Calculated properties

According to TASK on r2SCAN geometries, heavily doped Si (Fd-3m) with C substituting for 1.56% of the host atoms (7.7×10²⁰ cm⁻³) (periodic dopants in charge state q = 0, undoped lattice parameters from r2SCAN, w/o SOC) (remark: not checked against measurements) has a band velocity relative to the undoped band's (corrected for the array's band folding, conduction band, at the level that one electron per dopant would reach) of 0.94, a spectral weight kept by the unfolded band (conduction band, at the level that one electron per dopant would reach) of 85 %, a share of the band on C (conduction band, at the level that one electron per dopant would reach) of 3.2 % and a share of the band on the replaced atom before doping (conduction band, at the level that one electron per dopant would reach) of 1.6 %. According to HSE06 on r2SCAN geometries, F-43m InAs containing 6.6×10²⁰ cm⁻³ of Be_In defects (3.7% of In sites) (periodically repeated neutral impurity, at the pure host's r2SCAN+rVV10 lattice constants, SOC not included) (remark: not checked against measurements) has a band velocity relative to the undoped band's (corrected for the array's band folding, at the Fermi surface) of 0.98, a spectral weight kept by the unfolded band (at the Fermi surface) of 98 %, a share of the band on Be (at the Fermi surface) of 0.5 % and a share of the band on the replaced atom before doping (at the Fermi surface) of 1.0 %. According to r2SCAN, Hf-doped ZnO (P63mc, 6.25% of Zn sites substituted, 2.6×10²¹ cm⁻³) (periodic dopants in charge state q = 0, undoped lattice parameters from r2SCAN, w/o SOC) (remark: not checked against measurements) has a band velocity relative to the undoped band's (corrected for the array's band folding, at the Fermi surface) of 0.98, a spectral weight kept by the unfolded band (at the Fermi surface) of 92 %, a share of the band on Hf (at the Fermi surface) of 3.5 % and a share of the band on the replaced atom before doping (at the Fermi surface) of 2.5 %. At the LAK on r2SCAN geometries level, 3C-SiC (space group F-43m) doped with 1.5×10²¹ cm⁻³ As occupying 3.12% of the C sites (periodic dopants in charge state q = 0, undoped lattice parameters from r2SCAN, w/o SOC) (remark: not checked against measurements) shows a band velocity relative to the undoped band's (corrected for the array's band folding, at the Fermi surface) of 1.02, a spectral weight kept by the unfolded band (at the Fermi surface) of 82 %, a share of the band on As (at the Fermi surface) of 3.2 % and a share of the band on the replaced atom before doping (at the Fermi surface) of 0.8 %. At the LAK on r2SCAN geometries level, F-43m SiGe containing 3.7×10²⁰ cm⁻³ of In_Si defects (1.56% of Si sites) (ordered alloy, neutral dopants in a periodic supercell, undoped r2SCAN lattice parameters, without SOC) (remark: not checked against measurements) shows a band velocity relative to the undoped band's (corrected for the array's band folding, at the Fermi surface) of 0.90, a spectral weight kept by the unfolded band (at the Fermi surface) of 75 %, a share of the band on In (at the Fermi surface) of 6.7 % and a share of the band on the replaced atom before doping (at the Fermi surface) of 0.6 %. At the r2SCAN level, ZnO (P63mc) with Zr on 6.25% of the Zn sites (2.6×10²¹ cm⁻³) (periodic array of neutral dopants, at the undoped r2SCAN lattice, no spin-orbit coupling) (remark: not checked against measurements) shows a band velocity relative to the undoped band's (corrected for the array's band folding, at the Fermi surface) of 0.95, a spectral weight kept by the unfolded band (at the Fermi surface) of 87 %, a share of the band on Zr (at the Fermi surface) of 5.0 % and a share of the band on the replaced atom before doping (at the Fermi surface) of 2.5 %. According to r2SCAN, ZnO (P63mc) with Sr on 2.78% of the Zn sites (1.2×10²¹ cm⁻³) (periodic array of neutral dopants, at the undoped r2SCAN lattice, no spin-orbit coupling) (remark: not checked against measurements) has a band velocity relative to the undoped band's (corrected for the array's band folding, conduction band, at the level that one electron per dopant would reach) of 1, a spectral weight kept by the unfolded band (conduction band, at the level that one electron per dopant would reach) of 95 %, a share of the band on Sr (conduction band, at the level that one electron per dopant would reach) of 0.5 % and a share of the band on the replaced atom before doping (conduction band, at the level that one electron per dopant would reach) of 1.2 %. According to LAK on r2SCAN geometries, heavily Sc-doped In₂O₃ (Ia-3) with 3.12% substitution on the In sublattice (9.5×10²⁰ cm⁻³) (neutral dopant in a periodic supercell, site coordinated by 6 O, undoped r2SCAN lattice parameters, site symmetry 2, without SOC) (remark: not checked against measurements; another form is close in energy, and other methods may prefer it) has a band velocity relative to the undoped band's (corrected for the array's band folding, conduction band, at the level that one electron per dopant would reach) of 0.98, a spectral weight kept by the unfolded band (conduction band, at the level that one electron per dopant would reach) of 98 %, a share of the band on Sc (conduction band, at the level that one electron per dopant would reach) of 0.5 % and a share of the band on the replaced atom before doping (conduction band, at the level that one electron per dopant would reach) of 1.7 %. At the LAK on r2SCAN geometries level, GaN (P63mc) with Te on 2.78% of the N sites (1.2×10²¹ cm⁻³) (periodic array of neutral dopants, at the undoped r2SCAN lattice, no spin-orbit coupling) (remark: not checked against measurements) shows a band velocity relative to the undoped band's (corrected for the array's band folding, at the Fermi surface) of 0.97, a spectral weight kept by the unfolded band (at the Fermi surface) of 85 %, a share of the band on Te (at the Fermi surface) of 0.6 % and a share of the band on the replaced atom before doping (at the Fermi surface) of 1.7 %. According to LAK on r2SCAN geometries, 4H-SiC (P63mc) with Ge on 1.56% of the C sites (7.6×10²⁰ cm⁻³) (periodic array of neutral dopants, site beside 4 Si (quasi-cubic), at the undoped r2SCAN lattice, site symmetry 3m, no spin-orbit coupling) (remark: not checked against measurements; another form is close in energy, and other methods may prefer it) has a band velocity relative to the undoped band's (corrected for the array's band folding, conduction band, at the level that one electron per dopant would reach) of 0.97, a spectral weight kept by the unfolded band (conduction band, at the level that one electron per dopant would reach) of 93 %, a share of the band on Ge (conduction band, at the level that one electron per dopant would reach) of 1.9 % and a share of the band on the replaced atom before doping (conduction band, at the level that one electron per dopant would reach) of 0.7 %. According to HSE06 on r2SCAN geometries, InP (F-43m) with Te on 3.7% of the P sites (7.3×10²⁰ cm⁻³) (periodic array of neutral dopants, at the undoped r2SCAN+rVV10 lattice, no spin-orbit coupling) (remark: not checked against measurements) has a band velocity relative to the undoped band's (corrected for the array's band folding, at the Fermi surface) of 1.01, a spectral weight kept by the unfolded band (at the Fermi surface) of 97 %, a share of the band on Te (at the Fermi surface) of 1.7 % and a share of the band on the replaced atom before doping (at the Fermi surface) of 1.5 %. At the r2SCAN level, 3C-SiC (space group F-43m) doped with 3.0×10²¹ cm⁻³ Ge occupying 6.25% of the C sites (periodic dopants in charge state q = 0, undoped lattice parameters from r2SCAN, w/o SOC) (remark: not checked against measurements) shows a band velocity relative to the undoped band's (corrected for the array's band folding, conduction band, at the level that one electron per dopant would reach) of 1, a spectral weight kept by the unfolded band (conduction band, at the level that one electron per dopant would reach) of 89 %, a share of the band on Ge (conduction band, at the level that one electron per dopant would reach) of 5.0 % and a share of the band on the replaced atom before doping (conduction band, at the level that one electron per dopant would reach) of 1.5 %. According to HSE06 on r2SCAN geometries, B-doped Si₃Ge (P-4m2, 2.08% of Si sites substituted, 7.5×10²⁰ cm⁻³) (ordered alloy, periodic array of neutral dopants, site beside 4 Si, at the undoped r2SCAN lattice, site symmetry -42m, no spin-orbit coupling) (remark: not checked against measurements; another form is close in energy, and other methods may prefer it) has a band velocity relative to the undoped band's (corrected for the array's band folding, at the Fermi surface) of 1.01, a spectral weight kept by the unfolded band (at the Fermi surface) of 99 %, a share of the band on B (at the Fermi surface) of 1.9 % and a share of the band on the replaced atom before doping (at the Fermi surface) of 1.3 %. At the TASK on r2SCAN geometries level, hafnium-doped SnO₂ (space group P42/mnm) with 4.17% of the tin substituted (1.1×10²¹ dopant atoms/cm³) (periodic dopants in charge state q = 0, undoped lattice parameters from r2SCAN, w/o SOC) (remark: not checked against measurements) shows a band velocity relative to the undoped band's (corrected for the array's band folding, conduction band, at the level that one electron per dopant would reach) of 0.96, a spectral weight kept by the unfolded band (conduction band, at the level that one electron per dopant would reach) of 96 %, a share of the band on Hf (conduction band, at the level that one electron per dopant would reach) of 0.5 % and a share of the band on the replaced atom before doping (conduction band, at the level that one electron per dopant would reach) of 2.3 %. At the TASK on r2SCAN geometries level, SnO2 (P42/mnm) with Ti on 2.08% of the Sn sites (5.7×10²⁰ cm⁻³) (periodic array of neutral dopants, at the undoped r2SCAN lattice, no spin-orbit coupling) (remark: not checked against measurements) shows a band velocity relative to the undoped band's (corrected for the array's band folding, conduction band, at the level that one electron per dopant would reach) of 0.93, a spectral weight kept by the unfolded band (conduction band, at the level that one electron per dopant would reach) of 78 %, a share of the band on Ti (conduction band, at the level that one electron per dopant would reach) of 10 % and a share of the band on the replaced atom before doping (conduction band, at the level that one electron per dopant would reach) of 1.2 %. At the LAK on r2SCAN geometries level, 3C-SiC (F-43m) with B on 3.12% of the C sites (1.5×10²¹ cm⁻³) (periodic array of neutral dopants, at the undoped r2SCAN lattice, no spin-orbit coupling) (remark: not checked against measurements; its carriers are neither clearly free nor bound) shows a band velocity relative to the undoped band's (corrected for the array's band folding, valence band, at the level that one hole per dopant would reach) of 0.97, a spectral weight kept by the unfolded band (valence band, at the level that one hole per dopant would reach) of 61 %, a share of the band on B (valence band, at the level that one hole per dopant would reach) of 15 % and a share of the band on the replaced atom before doping (valence band, at the level that one hole per dopant would reach) of 2.3 %. According to HSE06 on r2SCAN geometries, heavily doped Si (Fd-3m) with Sb substituting for 0.781% of the host atoms (3.9×10²⁰ cm⁻³) (periodic dopants in charge state q = 0, undoped lattice parameters from r2SCAN, w/o SOC) (remark: not checked against measurements) has a band velocity relative to the undoped band's (corrected for the array's band folding, at the Fermi surface) of 1, a spectral weight kept by the unfolded band (at the Fermi surface) of 97 %, a share of the band on Sb (at the Fermi surface) of 3.3 % and a share of the band on the replaced atom before doping (at the Fermi surface) of 0.8 %. According to HSE06 on r2SCAN geometries, Si-doped SnO₂ (P42/mnm, 3.12% of Sn sites substituted, 8.6×10²⁰ cm⁻³) (periodic dopants in charge state q = 0, undoped lattice parameters from r2SCAN, w/o SOC) (remark: not checked against measurements) has a band velocity relative to the undoped band's (corrected for the array's band folding, conduction band, at the level that one electron per dopant would reach) of 1, a spectral weight kept by the unfolded band (conduction band, at the level that one electron per dopant would reach) of 99 %, a share of the band on Si (conduction band, at the level that one electron per dopant would reach) of 0.7 % and a share of the band on the replaced atom before doping (conduction band, at the level that one electron per dopant would reach) of 1.8 %. According to TASK on r2SCAN geometries, ZnO (P63mc) with Lu on 6.25% of the Zn sites (2.6×10²¹ cm⁻³) (periodic array of neutral dopants, at the undoped r2SCAN lattice, no spin-orbit coupling) (remark: not checked against measurements) has a band velocity relative to the undoped band's (corrected for the array's band folding, at the Fermi surface) of 1, a spectral weight kept by the unfolded band (at the Fermi surface) of 97 %, a share of the band on Lu (at the Fermi surface) of 2.8 % and a share of the band on the replaced atom before doping (at the Fermi surface) of 2.7 %. At the LAK on r2SCAN geometries level, Ge-doped 4H-SiC (P6₃mc, 1.3×10²¹ cm⁻³, 2.78% of C sites substituted) (charge-neutral periodic doping, quasicubic site bonded to 4 silicon atoms, cell fixed to the undoped r2SCAN lattice, dopant site symmetry 3m, no spin-orbit interaction) (remark: not checked against measurements; another form is close in energy, and other methods may prefer it) shows a band velocity relative to the undoped band's (corrected for the array's band folding, conduction band, at the level that one electron per dopant would reach) of 0.99, a spectral weight kept by the unfolded band (conduction band, at the level that one electron per dopant would reach) of 94 %, a share of the band on Ge (conduction band, at the level that one electron per dopant would reach) of 1.9 % and a share of the band on the replaced atom before doping (conduction band, at the level that one electron per dopant would reach) of 1.0 %. According to r2SCAN, selenium-doped SnO₂ (space group P42/mnm) with 2.08% of the oxygen substituted (1.1×10²¹ dopant atoms/cm³) (periodic array of neutral dopants, at the undoped r2SCAN lattice, site symmetry m, no spin-orbit coupling) (remark: not checked against measurements; another form is close in energy, and other methods may prefer it) has a band velocity relative to the undoped band's (corrected for the array's band folding, conduction band, at the level that one electron per dopant would reach) of 1, a spectral weight kept by the unfolded band (conduction band, at the level that one electron per dopant would reach) of 94 %, a share of the band on Se (conduction band, at the level that one electron per dopant would reach) of 2.1 % and a share of the band on the replaced atom before doping (conduction band, at the level that one electron per dopant would reach) of 1.0 %. At the LAK on r2SCAN geometries level, β-Ga₂O₃ (C2/m) with substitutional Se_O at a concentration of 1.6×10²¹ cm⁻³ (2.78% of O sites) (periodic array of neutral dopants, site beside 3 Ga (1 of them tetrahedral), at the undoped r2SCAN lattice, no spin-orbit coupling) (remark: not checked against measurements) shows a band velocity relative to the undoped band's (corrected for the array's band folding, conduction band, at the level that one electron per dopant would reach) of 1.01, a spectral weight kept by the unfolded band (conduction band, at the level that one electron per dopant would reach) of 94 %, a share of the band on Se (conduction band, at the level that one electron per dopant would reach) of 1.8 % and a share of the band on the replaced atom before doping (conduction band, at the level that one electron per dopant would reach) of 1.4 %. At the TASK on r2SCAN geometries level, SiGe (F-43m) with 6.25% of the Si atoms replaced by P (1.5×10²¹ cm⁻³) (ordered alloy, neutral dopants in a periodic supercell, undoped r2SCAN lattice parameters, without SOC) (remark: not checked against measurements) shows a band velocity relative to the undoped band's (corrected for the array's band folding, at the Fermi surface) of 0.97, a spectral weight kept by the unfolded band (at the Fermi surface) of 85 %, a share of the band on P (at the Fermi surface) of 9.4 % and a share of the band on the replaced atom before doping (at the Fermi surface) of 3.0 %. According to r2SCAN, InGaZnO₄:Ce (R3m, 25% substitution on the In site, [Ce] = 3.1×10²¹ cm⁻³) (layered Ga/Zn ordering, periodically repeated neutral impurities, r2SCAN lattice of the pure host crystal, spin-orbit coupling not included) (remark: not checked against measurements; dopant states pin the Fermi level, so the carrier count is an estimate) has a band velocity relative to the undoped band's (corrected for the array's band folding, conduction band, at the level that 0.5 electrons per dopant would reach) of 1.01, a spectral weight kept by the unfolded band (conduction band, at the level that 0.5 electrons per dopant would reach) of 88 %, a share of the band on Ce (conduction band, at the level that 0.5 electrons per dopant would reach) of 2.9 % and a share of the band on the replaced atom before doping (conduction band, at the level that 0.5 electrons per dopant would reach) of 6.2 %. According to HSE06 on r2SCAN geometries, InGaZnO₄:Sc (R3m, 25% substitution on the Zn site, [Sc] = 3.1×10²¹ cm⁻³) (layered Ga/Zn ordering, periodically repeated neutral impurities, r2SCAN lattice of the pure host crystal, spin-orbit coupling not included) (remark: not checked against measurements) has a band velocity relative to the undoped band's (corrected for the array's band folding, at the Fermi surface) of 1.04, a spectral weight kept by the unfolded band (at the Fermi surface) of 97 %, a share of the band on Sc (at the Fermi surface) of 1.3 % and a share of the band on the replaced atom before doping (at the Fermi surface) of 2.0 %. According to LAK on r2SCAN geometries, InGaZnO₄ (R3m) doped with yttrium to 7.7×10²⁰ atoms/cm³ (6.25% of the gallium sites) (layered Ga/Zn ordering, periodically repeated neutral impurities, r2SCAN lattice of the pure host crystal, spin-orbit coupling not included) (remark: not checked against measurements) has a band velocity relative to the undoped band's (corrected for the array's band folding, conduction band, at the level that one electron per dopant would reach) of 0.98, a spectral weight kept by the unfolded band (conduction band, at the level that one electron per dopant would reach) of 97 %, a share of the band on Y (conduction band, at the level that one electron per dopant would reach) of 0.7 % and a share of the band on the replaced atom before doping (conduction band, at the level that one electron per dopant would reach) of 1.0 %. According to r2SCAN, β-Ga2O3 (C2/m) with Ti on 2.5% of the Ga sites (9.5×10²⁰ cm⁻³) (periodic array of neutral dopants, site beside 6 O, at the undoped r2SCAN lattice, no spin-orbit coupling) (remark: not checked against measurements; dopant states pin the Fermi level, so the carrier count is an estimate) has a band velocity relative to the undoped band's (corrected for the array's band folding, conduction band, at the level that one electron per dopant would reach) of 0.98, a spectral weight kept by the unfolded band (conduction band, at the level that one electron per dopant would reach) of 97 %, a share of the band on Ti (conduction band, at the level that one electron per dopant would reach) of 1.4 % and a share of the band on the replaced atom before doping (conduction band, at the level that one electron per dopant would reach) of 1.3 %. According to HSE06 on r2SCAN geometries, SiGe (F-43m) with 6.25% of the Ge atoms replaced by P (1.5×10²¹ cm⁻³) (ordered alloy, neutral dopants in a periodic supercell, undoped r2SCAN lattice parameters, without SOC) (remark: not checked against measurements) has a band velocity relative to the undoped band's (corrected for the array's band folding, at the Fermi surface) of 0.99, a spectral weight kept by the unfolded band (at the Fermi surface) of 94 %, a share of the band on P (at the Fermi surface) of 6.4 % and a share of the band on the replaced atom before doping (at the Fermi surface) of 3.3 %. According to HSE06 on r2SCAN geometries, heavily antimony-doped Si₃Ge (P-4m2) with 4.17% silicon-site substitution (1.5×10²¹ cm⁻³) (ordered alloy, periodic array of neutral dopants, site beside 2 Si and 2 Ge, at the undoped r2SCAN lattice, site symmetry mm2, no spin-orbit coupling) (remark: not checked against measurements; another form is close in energy, and other methods may prefer it) has a band velocity relative to the undoped band's (corrected for the array's band folding, at the Fermi surface) of 1.01, a spectral weight kept by the unfolded band (at the Fermi surface) of 96 %, a share of the band on Sb (at the Fermi surface) of 8.3 % and a share of the band on the replaced atom before doping (at the Fermi surface) of 3.0 %. According to r2SCAN, ZnO (P63mc) with In on 1.39% of the Zn sites (5.9×10²⁰ cm⁻³) (periodic array of neutral dopants, at the undoped r2SCAN lattice, no spin-orbit coupling) (remark: not checked against measurements) has a band velocity relative to the undoped band's (corrected for the array's band folding, at the Fermi surface) of 0.99, a spectral weight kept by the unfolded band (at the Fermi surface) of 95 %, a share of the band on In (at the Fermi surface) of 4.9 % and a share of the band on the replaced atom before doping (at the Fermi surface) of 0.6 %. According to r2SCAN, Si3Ge (P-4m2) with As on 1.56% of the Ge sites (1.9×10²⁰ cm⁻³) (ordered alloy, periodic array of neutral dopants, at the undoped r2SCAN lattice, no spin-orbit coupling) (remark: not checked against measurements) has a band velocity relative to the undoped band's (corrected for the array's band folding, at the Fermi surface) of 0.99, a spectral weight kept by the unfolded band (at the Fermi surface) of 93 %, a share of the band on As (at the Fermi surface) of 2.3 % and a share of the band on the replaced atom before doping (at the Fermi surface) of 0.6 %. At the r2SCAN level, heavily boron-doped Si₃Ge (P-4m2) with 12.5% germanium-site substitution (1.5×10²¹ cm⁻³) (ordered alloy, neutral dopants in a periodic supercell, undoped r2SCAN lattice parameters, without SOC) (remark: not checked against measurements) shows a band velocity relative to the undoped band's (corrected for the array's band folding, at the Fermi surface) of 0.99, a spectral weight kept by the unfolded band (at the Fermi surface) of 97 %, a share of the band on B (at the Fermi surface) of 3.1 % and a share of the band on the replaced atom before doping (at the Fermi surface) of 4.2 %.